Formula & Space group & Method & ⟨dNN⟩ (Ag site, 10-fold coordination) [Å] \\
\hline
HfAu4Ag & No. 12 & PBEsol & 2.880 \\